{"compound": "the reaction SiH* → H* + Si* on Co/Si-terminated CoSi2(110)", "method": "harmonic transition-state theory on rev-vdW-DF2", "remark": "this method missed its lab check on barriers", "log10 of the forward rate constant in s⁻¹ at 200 °C": 7.0, "log10 of the forward rate constant in s⁻¹ at 300 °C": 8.1, "log10 of the forward rate constant in s⁻¹ at 400 °C": 8.9, "log10 of the reverse rate coefficient in s⁻¹ per surface site at 300 °C, for unit coverages of the reacting species": 11.2}
{"compound": "O absorbed interstitially beneath the Si-terminated RhSi(011) surface (MnP-type structure)", "system": "lattice parameters b < a < c, adsorbed O at 5.1 atoms/nm² (4 per cell), the weakest-bound one placed in its lowest-energy site up to 2.15 Å deep, others left on the surface", "method": "rev-vdW-DF2", "height of O relative to the top atomic plane of the clean surface [angstrom]": -1.74, "d_min(O–Si) [angstrom]": 1.73, "d_min(O–Rh) [angstrom]": 2.12, "shortest distance from this oxygen atom to another oxygen atom of the layer [angstrom]": 2.68, "q_Bader(O) [e]": -1.46}